Computed values

compound & space group & system & functional & enthalpy relative to the P42/nmc structure [meV/atom] \\
\hline
o-HfO$_{2}$ & Pca2$_{1}$, orthorhombic & under an applied pressure of 8 GPa & PBE & -24.56 \\